DFT results

[r2SCAN+rVV10] monoclinic SrAg2SnSe2S2 in C2: rms displacement at 298 K (S, a) = 0.112 Å, rms displacement at 298 K (S, b) = 0.117 Å, rms displacement at 298 K (S, c) = 0.125 Å
[DFT (r2SCAN)] tetragonal VFeCoRh in I-4m2: universal anisotropy index = 1.9
[HSE06 + spin-orbit coupling] ZrSeS in P3m1: undoped Seebeck coefficient (600 K) = 56 μV/K
[HSE06 + spin-orbit coupling] tetragonal CuScOSe in P4/nmm, conduction electrons: highest power factor over relaxation time (300 K) = 24 ×10¹⁰ W/(m K² s), highest power factor over relaxation time (600 K) = 56 ×10¹⁰ W/(m K² s), highest power factor over relaxation time (900 K) = 79 ×10¹⁰ W/(m K² s)